DFT results

Ag$_3$VSSe$_3$ (R3m, No. 160); HSE12s; volume: 30.3 Å³/atom